DFT results

Within optPBE-vdW, TiCr2Ag9 (P4/mmm, #123) is found to have a density of states within about 0.4 eV of the Fermi level of 0.592 states/eV per atom, a spin polarisation near the Fermi level of 20.54 % and a largest spin moment on one atom of 3.851 μB.
Within GGA-PBEsol, TaNb3As4 (P2_1/m, #11) (external pressure of 3 GPa) is found to have a density of states within about 0.4 eV of the Fermi level of 0.506 states/eV per atom.